Calculated properties

compound & case & theory & remark & result \\
\hline
(101)-oriented alpha-cristobalite SiO2 with 4.9 Q3 Si-OH surface sites per nm² & band of the O-H stretch of OH bonded to Hf and O (one mode per cell) at the reacting site after the step O-HfCl3* + H2O2 → O-HfCl2(OOH)* + HCl (earlier: HfCl4 binds at O-H and loses Cl as HCl), in-plane cell area of 1.6 nm² & DFT-PBEsol & not checked against measurements; the product may have lower forms; rough, from few k-points & infrared intensity (per cell, summed over both in-plane directions) 10 km/mol \\
Si(111), with one H on each top Si atom & band of the rock of CH2 bonded to C and N (mixed with the rock of CH3 bonded to C; 3 modes per cell) at the reacting site after the step Si-H* + Hf(NEtMe)4 → Si-Hf(NEtMe)3* + HNEtMe, 1.2 nm² cell & r²SCAN+rVV10 & not checked against measurements; the product may have lower forms & infrared intensity (per cell, field normal to the surface) 0.3 km/mol \\
amorphous InGaZnO4 surface with 6.9 OH groups per nm² & band of the bend of OH bonded to Ga and In (mixed with the scissor of SiH2 bonded to two O; the 2nd highest in wavenumber of 5 such; one mode per cell) at the reacting site after the step O-SiH2(NEt2)* + H2O → O-SiH2(OH)* + HNEt2 (earlier: SiH2(NEt2)2 binds at O-H and loses NEt2 as HNEt2), in-plane cell area of 1.2 nm² & DFT-PBEsol & not checked against measurements; one small patch, and a learned potential made the glass; the product may have lower forms; rough, from few k-points & infrared intensity (per cell, summed over both in-plane directions) 520 km/mol \\